Simulation summary

* orthorhombic Ti2TaW3 in No. 65: HSE06 hybrid DFT average volume per atom 16.1 A^3/atom
* monoclinic ordered MgSi0.5Ge0.5O3 in No. 12: revPBE0 computed electronic band gap 6.36 eV
* cubic Ti3AlC in No. 221: GAM density of electronic states g(E) within roughly 0.2 eV on either side of the Fermi level 0.607 states/eV per atom
* BaPtAl3 in I4mm, on the lattice of BaPtSi3: r2SCAN meta-GGA computed electronic band gap 0.00 eV
* Ga4Al3N7 in R3m: r2SCAN meta-GGA K0 259 GPa
* cubic IrPd3 in No. 221: r2SCAN meta-GGA E_f 0.15 eV per atom
* hexagonal Ba2AgCuBi2 in No. 187: rev-vdW-DF2 (remark: without LO-TO splitting) highest phonon wavenumber at q = 0 (without LO–TO splitting) 137 cm^-1
* InAl2GaBAs5 in Cm, +2% biaxial strain in the (001) plane: HSE06 hybrid DFT computed min. direct gap 1.276 eV, energy relative to the unstrained structure 7.248 meV/atom, mean in-plane stress (negative in compression) 2.606 GPa